Simulation summary

1. methylated amorphous SiO2 (a model of SiOCH), with 2.8 Si-CH3 and 1.4 OH per nm², dicarbonyl(cyclopentadienyl)cobalt adsorbed on a full inhibitor layer of acetic acid (bound by AcOH + OH* → C2H3O2* + H2O; 0.7 per nm²), 1.45 nm² cell, gas at 10 Pa: transition-state theory on optB88-vdW//r2SCAN+rVV10 (remark: not checked against measurements; one patch of a glass that a learned potential made; the slab may have a lower form; with estimated vibrations) log10 θ_mol,eq (fractional, non-reactive) at 250 °C -5.1
2. clean TiN(100) surface, (1,3-cyclohexadiene)(p-cymene)ruthenium adsorbed on a full inhibitor layer of acetylacetone (enol) (bound by Hacac → C5H7O2* + ½ H2; 3.4 per nm²), less one molecule per cell,, 10 Pa gas pressure, 1.78 nm² cell: transition-state theory on optB88-vdW//r2SCAN+rVV10 (remark: not checked against measurements; its electronic state is in doubt; with estimated vibrations) log10 θ_mol,eq (fractional, non-reactive) at 250 °C -7.8
3. bare W(110) surface, MoCl5 adsorbed on a full inhibitor layer of 1,2-ethanedithiol (bound by ethanedithiol → C2H5S2* + ½ H2; 3.4 per nm²), less one molecule per cell,, 10 Pa gas pressure, 1.48 nm² cell: transition-state theory on rev-vdW-DF2//r2SCAN+rVV10 (remark: not checked against measurements; the inhibitors move aside, over an unknown barrier; with estimated vibrations) log10 θ_mol,eq (fractional, non-reactive) at 400 °C 0.0
4. amorphous HfO2 with 6.7 OH per nm², dimethylbis(methylcyclopentadienyl)hafnium adsorbed on a full inhibitor layer of acetylacetone (enol) (bound by Hacac + OH* → C5H7O2* + H2O; 3.3 per nm²), 1.19 nm² cell, gas at 10 Pa: transition-state theory on ωB97M-V//r2SCAN+rVV10 (remark: not checked against measurements; one patch of a glass that a learned potential made; with estimated vibrations) log10 θ_mol,eq (fractional, non-reactive) at 250 °C -7.4
5. bare Cu(111), tricarbonyl(1,3-cyclohexadiene)ruthenium adsorbed on a full inhibitor layer of butanethiol (bound by BuSH → C4H9S* + ½ H2; 6.1 per nm²), less one molecule per cell,, 1.48 nm² cell, gas at 10 Pa: transition-state theory on r2SCAN+rVV10 (remark: not checked against measurements; with estimated vibrations) log10 θ_mol,eq (fractional, non-reactive) at 250 °C -9.2
6. bare Ru(0001) surface, bis(acetylacetonato)dicarbonylruthenium adsorbed on a full inhibitor layer of bis(dimethylamino)dimethylsilane (bound by SiMe2(NMe2)2 → SiC6H17N2* + ½ H2; 1.9 per nm²), 10 Pa gas pressure, 1.57 nm² cell: transition-state theory on r2SCAN+rVV10 (remark: not checked against measurements; with estimated vibrations) log10 θ_mol,eq (fractional, non-reactive) at 250 °C -8.2
7. amorphous MoO3 with 4.1 OH per nm² (a model of molybdenum's native oxide), carrying the product of O-H* + Ru(acac)3 → O-Ru(acac)2* + Hacac, H2 adsorbed, 10 Pa gas pressure, 1.46 nm² cell: transition-state theory on rev-vdW-DF2//r2SCAN+rVV10 (remark: not checked against measurements; one patch of a glass that a learned potential made; the precursor's own reaction is doubtful) log10 θ_mol,eq (fractional, non-reactive) at 250 °C -7.3
8. β-Si3N4(0001) with 6.0 OH and 6.0 NH per nm², carrying the product of O-H* + Mo(NMe2)4 → O-Mo(NMe2)3* + HNMe2, H2 adsorbed, 10 Pa gas pressure, 1.50 nm² cell: transition-state theory on ωB97M-V//r2SCAN+rVV10 (remark: not checked against measurements; a bond of the adsorbed molecule is much longer than in the gas; the precursor's own reaction is doubtful; the slab has a lower form) log10 θ_mol,eq (fractional, non-reactive) at 250 °C -14.2
9. silicon (100)-(2×1) surface in which every dimer carries one NH2 group and one hydrogen atom (NH2 always on the same side of the row), bis(cyclopentadienyl)ruthenium adsorbed, 10 Pa gas pressure, 1.18 nm² cell: transition-state theory on optB88-vdW//r2SCAN+rVV10 (remark: not checked against measurements) log10 θ_mol,eq (fractional, non-reactive) at 250 °C -5.9
10. bare Pt(111) surface, H2 adsorbed on a full inhibitor layer of acetic acid (bound by AcOH → C2H3O2* + ½ H2; 7.2 per nm²), 10 Pa gas pressure, 1.67 nm² cell: transition-state theory on r2SCAN+rVV10 (remark: this method missed its lab check on layers' densities and losses; a bond of the adsorbed molecule is much longer than in the gas) log10 θ_mol,eq (fractional, non-reactive) at 250 °C -9.9